tetragonal Y2SiSe (I41/amd, No. 141) | r2SCAN+rVV10 | K0: 75 GPa